crystal; case; method; interatomic distance d_N–Cu from the defect N, averaged over 3 adjacent Cu atoms [angstrom]
cuprite Cu₂O; defect pair of substitutional zinc on the copper site and substitutional nitrogen on the oxygen site, charge 0, C3v symmetry; RPBE at r²SCAN's lattice; 1.812